First-principles data

a collision-limit estimate on ωB97M-V//PBE0-D3(BJ) run on gas-phase reaction Ag(NEt2) → Ag + NEt2 (remark: not checked against measurements) finished: log10(k∞,max/s⁻¹) at 200 °C = 2.3, log10(k∞,max/s⁻¹) at 300 °C = 4.7, log10(k∞,max/s⁻¹) at 400 °C = 6.4
a collision-limit estimate on ωB97M(2)//PBE0-D3(BJ) run on gas-phase reaction [AlH2(SMe)]2 → 2 AlH2(SMe) (remark: not checked against measurements) finished: log10(k∞,max/s⁻¹) at 200 °C = -0.4, log10(k∞,max/s⁻¹) at 300 °C = 3.0, log10(k∞,max/s⁻¹) at 400 °C = 5.4
a collision-limit estimate on ωB97M-V//PBE0-D3(BJ) run on the gas-phase reaction SiMe2 → SiMe + Me (remark: not checked against measurements) finished: log10(k∞,max/s⁻¹) at 200 °C = -17.5, log10(k∞,max/s⁻¹) at 300 °C = -11.4, log10(k∞,max/s⁻¹) at 400 °C = -7.1
a collision-limit estimate on ωB97M(2)//PBE0-D3(BJ) run on gas-phase reaction [GaH2Me]2 → 2 GaH2Me (remark: not checked against measurements) finished: log10(k∞,max/s⁻¹) at 200 °C = 6.4, log10(k∞,max/s⁻¹) at 300 °C = 8.3, log10(k∞,max/s⁻¹) at 400 °C = 9.7
a collision-limit estimate on r²SCAN-D4//PBE0-D3(BJ) run on gas-phase reaction InMe2(NHiPr) → InMe2 + NHiPr (remark: not checked against measurements) finished: log10(k∞,max/s⁻¹) at 200 °C = -9.8, log10(k∞,max/s⁻¹) at 300 °C = -4.5, log10(k∞,max/s⁻¹) at 400 °C = -0.9
a collision-limit estimate on ωB97M-V//PBE0-D3(BJ) run on gas-phase reaction Mg(SH)2 → Mg(SH) + SH (remark: not checked against measurements) finished: log10(k∞,max/s⁻¹) at 200 °C = -21.9, log10(k∞,max/s⁻¹) at 300 °C = -15.1, log10(k∞,max/s⁻¹) at 400 °C = -10.4
a collision-limit estimate on CCSD(T)//PBE0-D3(BJ) run on gas-phase reaction CoH(CO)4 → Co(CO)4 + H (remark: not checked against measurements; a large T1 diagnostic) finished: log10(k∞,max/s⁻¹) at 200 °C = -13.2, log10(k∞,max/s⁻¹) at 300 °C = -7.9, log10(k∞,max/s⁻¹) at 400 °C = -4.2
a collision-limit estimate on r²SCAN-D4//PBE0-D3(BJ) run on gas-phase reaction SnF4(OH2) → SnF4 + H2O (remark: not checked against measurements) finished: log10(k∞,max/s⁻¹) at 200 °C = 8.1, log10(k∞,max/s⁻¹) at 300 °C = 9.5, log10(k∞,max/s⁻¹) at 400 °C = 10.5
a collision-limit estimate on ωB97M-V//PBE0-D3(BJ) run on the gas-phase reaction TiCl3(NEt2) → TiCl3 + NEt2 (remark: not checked against measurements; unsure, as CCSD(T) disagrees) finished: log10(k∞,max/s⁻¹) at 200 °C = -11.5, log10(k∞,max/s⁻¹) at 300 °C = -6.2, log10(k∞,max/s⁻¹) at 400 °C = -2.4
a collision-limit estimate on r²SCAN-D4//PBE0-D3(BJ) run on gas-phase reaction YCl3(OMe2) → YCl3 + Me2O (remark: not checked against measurements) finished: log10(k∞,max/s⁻¹) at 200 °C = 2.7, log10(k∞,max/s⁻¹) at 300 °C = 5.2, log10(k∞,max/s⁻¹) at 400 °C = 7.0
a collision-limit estimate on CCSD(T)//PBE0-D3(BJ) run on gas-phase reaction InCl2(OSiMe3) → InCl2 + OSiMe3 (remark: not checked against measurements) finished: log10(k∞,max/s⁻¹) at 200 °C = -21.2, log10(k∞,max/s⁻¹) at 300 °C = -14.1, log10(k∞,max/s⁻¹) at 400 °C = -9.0
a collision-limit estimate on r²SCAN-D4//PBE0-D3(BJ) run on the gas-phase reaction [Pb(OH)2]2 → 2 Pb(OH)2 (remark: not checked against measurements) finished: log10(k∞,max/s⁻¹) at 200 °C = 0.2, log10(k∞,max/s⁻¹) at 300 °C = 3.4, log10(k∞,max/s⁻¹) at 400 °C = 5.7